Computed values

GGA-PBEsol predicts that ordered Rb$_2$Te$_{0.5}$Se$_{0.5}$ in No. 123 has a bulk modulus of 14 GPa.
HSE gives Al$_4$Ga$_3$Ca in No. 123 a bulk modulus of 62 GPa.
HSE gives V$_2$NbTa$_4$ in No. 65 a bulk modulus of 206 GPa.
PET-OMAD-S (machine-learned potential) gives Al$_2$AgCuSe$_4$ in No. 82 a bulk modulus of 65 GPa.
HISS predicts that LuLaS$_2$ in No. 123 has a bulk modulus of 98 GPa.
SevenNet-l3i5 (machine-learned potential) gives Ba2Sc2P2N in I4/mmm a bulk modulus of 28 GPa.
MACE-MPA-0 (machine-learned potential) predicts that GaNiLa$_2$ in No. 123 has a bulk modulus of 51 GPa.
GGA-PBEsol predicts that Cd$_2$Cs$_2$SSe$_2$ in No. 12 has a bulk modulus of 22 GPa.
Stillinger-Weber (force field) predicts that CdZn3Te3Se in Pmm2 has a bulk modulus of 59 GPa.
SevenNet-l3i5 (machine-learned potential) predicts that Si$_5$CGe$_4$ in No. 160 has a bulk modulus of 82 GPa.
PET-OMAD-S (machine-learned potential) predicts that CdSbAs in No. 156 has a bulk modulus of 41 GPa.
PET-MAD-S 1.6 (machine-learned potential) predicts that YLaAg in No. 63 has a bulk modulus of 38 GPa.
GGA-PBEsol gives half-Heusler IrZrSb a bulk modulus of 164 GPa.
r²SCAN predicts that antiperovskite Mg$_3$NSb has a bulk modulus of 88 GPa.
SevenNet-l3i5 (machine-learned potential) gives LaAgO3 in Ama2 a bulk modulus of 88 GPa.
DFT-LDA predicts that BiSbTe$_3$ in No. 8 has a bulk modulus of 37 GPa.
BEEF-vdW predicts that AgRbF$_2$ in No. 166 has a bulk modulus of 15 GPa.
GGA-PBEsol predicts that ZnCuY in No. 12 has a bulk modulus of 86 GPa.
GGA-PBEsol gives ordered Mg$_{0.25}$Cd$_{0.25}$Hg$_{0.5}$S in No. 8 a bulk modulus of 60 GPa.
PET-OMAD-S (machine-learned potential) predicts that Ag3In in P-6m2 has a bulk modulus of 89 GPa.
GGA-PBEsol predicts that Rh$_2$FeHf$_3$ in No. 123 has a bulk modulus of 186 GPa.
PET-OMat-S (machine-learned potential) gives NiCuV$_6$ in No. 200 a bulk modulus of 173 GPa.
PET-OMat-S+D3(BJ) (machine-learned potential) gives ordered Rb$_{0.5}$K$_{0.5}$AuSe in No. 164 a bulk modulus of 38 GPa.
HSE03 predicts that TaZr in No. 129 has a bulk modulus of 123 GPa.
SevenNet-0 (machine-learned potential) gives ZnTl$_2$SiTe$_4$ in No. 121 a bulk modulus of 24 GPa.
PET-OMAD-S (machine-learned potential) gives In$_3$Pt$_3$Zr$_2$Hf in No. 38 a bulk modulus of 148 GPa.
r²SCAN gives RhIr$_3$Mn$_2$Ta$_2$ in No. 69 (remark: doubtful: it relaxed to a cell whose proportions differ from the given one's by over 8%) a bulk modulus of 239 GPa.
GGA-PBEsol predicts that ordered Cd$_{0.25}$Zn$_{0.75}$Te$_{0.25}$S$_{0.75}$ in No. 38 has a bulk modulus of 62 GPa.
MACE-MPA-0 (machine-learned potential) predicts that HfNa$_2$SO$_6$ in No. 148 has a bulk modulus of 173 GPa.
HSEsol predicts that GaAuY in No. 194 has a bulk modulus of 101 GPa.
GGA-PBEsol gives nickel diphosphide in No. 14 a bulk modulus of 135 GPa.
vdW-DF predicts that Mg$_2$PH in No. 166 has a bulk modulus of 44 GPa.